Computed values

| crystal | space group | case | method | calculated band gap [eV] | experiment |
|---|---|---|---|---|---|
| Gd3ZrO | P-4m2 | -3% uniaxial strain along [001] | HSE06 | 0.00 | - |
| AgAl2LiSe4 | I-42m | strained +1.8% in shear between [110] and [001] | SCAN | 2.03 | - |
| CuNb7 | P4/mmm | with the lattice vectors of Nb7Au | r²SCAN | 0.00 | - |
| S2Sn | Pbca | - | revM06 | 2.48 | S2Sn (P-3m1): band gap 2.22 eV (single crystal, n-type, grown by chlorine vapor transport) |